DFT results

* monoclinic Ca₂ZrTiN₄ (space group P2/m), under an applied pressure of 4 GPa: hybrid DFT (HSE06) calculated E_gap 1.02 eV
* tetragonal TaAsP (space group P4/nmm): DFT-LDA mean atomic volume 15.6 Å^3/atom
* tetragonal Sc₂TaNbGe₂ (space group P-4m2): hybrid DFT (HSE06) (remark: doubtful: the cell is unstable against strain in DFT) elastic tensor component C11 120.1 GPa, elastic tensor component C12 170.1 GPa, elastic tensor component C13 74.23 GPa, elastic tensor component C33 251.0 GPa, elastic tensor component C44 69.30 GPa
* rhombohedral NiCuAl₂ (space group R3m): HSE12s+SOC calculated E_gap 0.00 eV